PET-OMAD-S (machine-learned potential) predicts that Pt₃LaB (P4mm, #99) has a lowest q = 0 optical phonon frequency ν_opt (minus sign if imaginary) of 73.96 1/cm.

PET-OMat-S (machine-learned potential) gives Co₂RuScC (P4/mmm, #123) a lowest q = 0 optical phonon frequency ν_opt (minus sign if imaginary) of 146.9 1/cm.

HSE06+D3(BJ) predicts that SnHfTe₄ (C2/m, #12) has a lowest q = 0 optical phonon frequency ν_opt (minus sign if imaginary) of 33.06 1/cm.

MACE-MPA-0 (machine-learned potential) gives AlInGa2S4Se2 (P1) (+1.6% uniaxial strain along [010]) a lowest q = 0 optical phonon frequency ν_opt (minus sign if imaginary) of 33.60 1/cm.

r²SCAN predicts that MnP-type ZrTe (Pnma, #62) has a lowest q = 0 optical phonon frequency ν_opt (minus sign if imaginary) of 77.52 1/cm.

HSEsol predicts that GaCa₃O (Pm3̄m, #221) (biaxially strained by -0.8% in the (001) plane) (remark: doubtful) has a lowest q = 0 optical phonon frequency ν_opt (minus sign if imaginary) of 114.4 1/cm.

PBEsol predicts that PdV₂BaO₈ (P3̄, #147) (biaxially strained by -2% in the (112̄0) plane) has a lowest q = 0 optical phonon frequency ν_opt (minus sign if imaginary) of 77.09 1/cm, a direction-averaged optical dielectric constant of 5.806 and a static refractive index n(0) averaged over directions of 2.409.

PBEsol gives Co₆MoTi (P4/mmm, #123) a lowest q = 0 optical phonon frequency ν_opt (minus sign if imaginary) of 176.0 1/cm.

HSE06 predicts that BiOsNb (F4̄3m, #216) (lattice fixed to that of NbOsSb) has a lowest q = 0 optical phonon frequency ν_opt (minus sign if imaginary) of 183.7 1/cm.

MACE-MPA-0 (machine-learned potential) gives VNbTa₃N₅ (P3m1, #156) a lowest q = 0 optical phonon frequency ν_opt (minus sign if imaginary) of 53.13 1/cm.

PBEsol gives ZnMg₃Ge₂O₈ (R3̄m, #166) a lowest q = 0 optical phonon frequency ν_opt (minus sign if imaginary) of 138.9 1/cm, a direction-averaged optical dielectric constant of 3.746, an isotropic average of the lattice thermal conductivity tensor at room temperature of 16.86 W/m-K, a κph(300 K) perpendicular to the c axis of 17.15 W/m-K, a lattice thermal conductivity in the c direction at room temperature of 16.29 W/m-K and a mean phonon thermal conductivity κph at room temperature, excluding phonon-isotope scattering of 17.34 W/m-K.

PBEsol predicts that Ga₃AgSr (I4mm, #107) has a lowest q = 0 optical phonon frequency ν_opt (minus sign if imaginary) of 70.57 1/cm, a phonon-limited in-plane resistivity ρab at room temperature of 13.47 uOhm cm, a phonon-limited resistivity along the c axis at room temperature of 19.09 uOhm cm, a dimensionless electron–phonon coupling λel-ph of 0.472 and an electron MFP at room temperature of 8.775 nm.